Computed values

When L10 NiPt is calculated with DFT (PBEsol), the DOS near E_F (about ±0.4 eV) is 1.722 states/eV per atom.
When HgCuS2 [P-6m2] is calculated with r2SCAN+D3(BJ), the DOS near E_F (about ±0.4 eV) is 0.249 states/eV per atom.
When Ge3C2S2 [P3] (+2% biaxial strain in the (0001) plane) is calculated with DFT (PBEsol), the DOS near E_F (about ±0.4 eV) is 0.191 states/eV per atom, the strain energy E_s is 1.678 meV per atom and the half-trace of the in-plane stress tensor (compression negative) is 0.942 GPa.
We ran GFN1-xTB (tight binding) on W3NbS8 [Imm2] (-2% biaxial strain in the (010) plane) and found that its DOS near E_F (about ±0.4 eV) is 0.360 states/eV per atom, its strain energy E_s is 9.075 meV per atom and its half-trace of the in-plane stress tensor (compression negative) is -4.563 GPa.
When ZrNbSi2O8 [Amm2] (at 1.5 GPa) is calculated with DFT (PBE) (remark: doubtful), the DOS near E_F (about ±0.4 eV) is 0.318 states/eV per atom.
When MoNbMn2O8 [Pm] is calculated with DFT (PBEsol) (remark: doubtful), the DOS near E_F (about ±0.4 eV) is 0.327 states/eV per atom and the largest atomic spin magnetic moment is 3.083 μ_B.
We ran DFT (PBE) on Co2Pd3Ni3Ge8 [Pm] and found that its DOS near E_F (about ±0.4 eV) is 0.380 states/eV per atom.
We ran r2SCAN meta-GGA on Ir3CaSrO8 [R3m] (remark: doubtful: the average over energy may be far from the value at the Fermi level itself, and can even change the other way) and found that its DOS near E_F (about ±0.4 eV) is 0.444 states/eV per atom.
When Cu4CoO5 [P3m1] is calculated with DFT (PBEsol), the DOS near E_F (about ±0.4 eV) is 0.972 states/eV per atom, the degree of spin polarisation around E_F is -10.76 % and the largest atomic spin magnetic moment is 2.333 μ_B.
We ran PBE+D3(BJ) on Si3As4 [I-43d] and found that its DOS near E_F (about ±0.4 eV) is 0.290 states/eV per atom.
We ran PBE+D3(BJ) on ReMo3S6Se2 [P3m1] (+4.5% biaxial strain in the (0001) plane, other dimensions held) (remark: doubtful) and found that its DOS near E_F (about ±0.4 eV) is 0.290 states/eV per atom.
We ran DFT (PBEsol) on TaPO [P21/c] (remark: doubtful: it relaxed to a cell whose proportions differ from the given one's by over 8%) and found that its DOS near E_F (about ±0.4 eV) is 0.381 states/eV per atom.